| Compound | Symmetry | Method | Result |
|---|---|---|---|
| V3Cr | R-3m | r2SCAN | absorptive part of the interband relative permittivity at 0.5 eV 77; absorptive part of the interband relative permittivity at 0.75 eV 65; absorptive part of the interband relative permittivity at 1 eV 64; absorptive part of the interband relative permittivity at 1.25 eV 43; absorptive part of the interband relative permittivity at 1.5 eV 26; absorptive part of the interband relative permittivity at 2 eV 28 |
| Ag4NiF7 | P-1, No. 2 | r2SCAN+U | elastic stiffness constant C11 176 GPa; elastic stiffness constant C12 60.4 GPa; elastic stiffness constant C13 53.7 GPa; elastic stiffness constant C22 79.5 GPa; elastic stiffness constant C23 45.8 GPa; elastic stiffness constant C33 75.4 GPa |
| BaAu4In2Ga | R-3m, No. 166 | r2SCAN | computed bandgap 0.00 eV |
| YPdGe2 | Cmcm, No. 63 | r2SCAN | L* value 78; a* value -4; CIELAB b* 5; CIELAB chroma C* 6 |
| Mg3Ga2Al | Ibam, No. 72 | r2SCAN | elastic stiffness constant C44 32.2 GPa; elastic stiffness constant C55 23.0 GPa; elastic stiffness constant C66 36.8 GPa |
| FeP5O15 | P21/m, No. 11 | r2SCAN+U+rVV10 | V/N 13.9 Å^3/atom |
| Ba5In4Po4S7 | Imm2 | r2SCAN+rVV10 | closest In–S contact distance 2.44 angstrom; closest In–Po contact distance 2.87 angstrom; closest Ba–S contact distance 3.13 angstrom |
| Ba2GdCu5S6 | C2/m, No. 12 | r2SCAN | average Bader volume of Ba 25.5 Å³; average Bader volume of Gd 16.3 Å³; average Bader volume of Cu 13.2 Å³; average Bader volume of S 25.1 Å³ |
| Pt4Sn12Bi | Im-3, No. 204 | r2SCAN | ΔEf -0.22 eV atom⁻¹ |
| LiIn(CN2)2 | Pbcn, No. 60 | r2SCAN shifted to the HSE06 gap | direct absorption onset at α = 1 μm⁻¹ 4.55 eV; computed offset of the absorption onset above the band gap 0.30 eV; direct absorption onset at α = 10 μm⁻¹ 5.09 eV; absorption coefficient at 589 nm from direct transitions 0.00 per μm; ideal solar cell efficiency η (thickness L = 0.5 μm, direct absorption) 0.0 % |
| Mg3Cu2 | P-3m1, No. 164 | r2SCAN | average Bader volume of Mg 7.7 Å³; average Bader volume of Cu 33.4 Å³ |
| SrCrN2 | P21/c, No. 14 | r2SCAN | effective mass of holes at 7° to the c-axis 0.78 m₀; hole effective mass at 7° from the a* axis 8.2 m₀ |
| Ta5S8 | P63/mmc, No. 194 | r2SCAN | modulus of elasticity in shear 71.8 GPa; Young's modulus 175 GPa; Poisson's ratio σ 0.22; calculated density 8.05 g/cm3; bulk modulus (K) 102 GPa; universal elastic anisotropy index 0.13 |
| ScZn3 | Pnma, No. 62 | r2SCAN | EFG tensor eigenvalue Vzz for Sc 1.23 ×10²¹ V/m²; quadrupole asymmetry parameter for scandium 0.23; unsigned quadrupole coupling constant (QCC) of Sc 6.53 MHz; highest NQR transition frequency for Sc 1.39 MHz |
| Cu2AgZn3 | P4/mmm, No. 123 | r2SCAN | V/N 13.5 Å^3/atom |
| KCe(CO3)2 | C2/c, No. 15 | r2SCAN+U | K 3p orbital occupancy per atom 6.0; normalized first moment of the occupied K 3p projected density of states about the VBM -13.55 eV; Ce 5d orbital occupancy per atom 1.1; normalized first moment of the occupied Ce 5d projected density of states about the VBM -6.02 eV; Ce 4f orbital occupancy per atom 1.2; normalized first moment of the occupied Ce 4f projected density of states about the VBM -0.26 eV |